Formula	Case	Theory	Remark	Result
Zn on Hf's site near the interface of amorphous HfO2 on amorphous InGaZn4O7	2.5 Å into the amorphous HfO2 from interface 1, at a site bonded to 7 O	HISS	one site in one model; involves a charge at which the stack's own anions bond to each other; not converged with the cell's size; the same calculation in HSE06 missed its lab check	effective correlation energy U_eff at charge state +1 -0.94 eV
H interstitial near the SiO2/4H-SiC(1-100) interface	on the a-SiO2 side, 1.7 Å from interface 1, bonds to O: 1 at charge +1, 1 at charge -1	TASK	one site in one model; its rebonding leaves an atom further out short of a bond; involves a charge that breaks a bond of the interface's own; the H stays a proton, with its electrons on the stack's own atoms; the same calculation in HSE06 missed its lab check	effective correlation energy U_eff at charge state 0 1.16 eV
interstitial O near the interface of amorphous SiO2 on amorphous InGaZnO4 (model 2)	1.9 Å into the amorphous SiO2 from interface 2, bonded to 1 O at charge +1, bonded to 1 In + 1 Si at charge -2	hybrid DFT (HSE06)	one site in one model; includes a wider rearrangement of the stack; the defect moves or rebonds away from this site; not converged with the cell's size; this method missed its lab check	effective correlation energy U_eff at charge state 0 0.67 eV; effective correlation energy U_eff at charge state -1 -0.94 eV
interface-adjacent O vacancy for o-HfO2(100) on a-SiO2	site 5.7 Å deep in the orthorhombic HfO2 layer from interface 2, bound to 3 Hf atoms	HISS	one site in one model; the same calculation in HSE06 missed its lab check	effective correlation energy U_eff at charge state 0 1.38 eV; effective correlation energy U_eff at charge state -1 -0.06 eV
oxygen interstitial (O_i) in a-In-Ga-Zn-O with In:Ga:Zn = 1:1:2	at a site where it rests at charge 0 as a peroxide ion, with O bonded to In at 2.17 Å, Zn at 2.25 Å, In at 2.31 Å, and O bonded to Zn at 1.95 Å, In at 2.12 Å	hybrid DFT (HSE06)	a learned potential made the glass; not checked against measurements, and a related check on crystals missed; a single hole may be bound too weakly; one site in one model	effective correlation energy U_eff -0.57 eV
interstitial H near the interface of SiO2 on Si0.75Ge0.25(001) strained to Si	0.6 Å into the amorphous SiO2 from interface 1, bonded to 1 Si at charge +1, bonded to 1 Si at charge -1	HISS	one site in one model; includes a wider rearrangement of the stack; its rebonding leaves an atom further out short of a bond; the same calculation in HSE06 missed its lab check	effective correlation energy U_eff at charge state 0 0.50 eV
a Ga vacancy near the interface of HfO2 on GaAs(110)	5.0 Å into the GaAs from interface 2, the lower (110) face of GaAs against HfO2, at a site bonded to 4 As	TASK	one site in one model; the defect moves or rebonds away from this site; a broken-symmetry spin state; the same calculation in HSE06 missed its lab check	effective correlation energy U_eff at charge state 0 -0.93 eV; effective correlation energy U_eff at charge state -1 0.47 eV
an O vacancy near the interface of amorphous SiO2 on β-Ga2O3(-201)	1.3 Å into the amorphous SiO2 from interface 2, at a site bonded to 2 Si	HISS	one site in one model; the same calculation in HSE06 missed its lab check	effective correlation energy U_eff at charge state +1 -0.67 eV
Al_Si defect near the interface of SiO2 with the polar faces of Al0.25Ga0.75N	1.9 Å deep in a-SiO2 on N-face Al0.25Ga0.75N (000-1), interface 2, 1 N + 3 O neighbours	TASK	one site in one model; includes a wider rearrangement of the stack; involves a charge at which the stack's own anions bond to each other; the same calculation in HSE06 missed its lab check	effective correlation energy U_eff at charge state 0 0.83 eV
gallium vacancy near the interface of Al2SiO5 with the (0001) surface of GaN	3.5 Å into GaN from interface 1, Ga-face GaN (0001) / Al2SiO5, 4-fold N coordination	DFT (r2SCAN)	one site in one model; the same calculation in HSE06 missed its lab check	effective correlation energy U_eff at charge state -1 0.36 eV; effective correlation energy U_eff at charge state -2 0.52 eV
substitutional N on an O site near the amorphous Al2O3/amorphous InGa3Zn2O8 interface	interface 1, depth 1.8 Å into a-Al2O3, CN(Al) = 2, CN(Ga) = 1	HISS	one site in one model; includes a wider rearrangement of the stack; the same calculation in HSE06 missed its lab check	effective correlation energy U_eff at charge state +1 -0.17 eV
interstitial H atom near the interface of SiO2 with GaN(1-100)	host a-SiO2, depth from interface 1: 4.6 Å, bonded neighbors: 1 O at q = +1, 1 Si at q = -1	HISS	one site in one model; its depth differs with its charge; the same calculation in HSE06 missed its lab check	effective correlation energy U_eff at charge state 0 -1.64 eV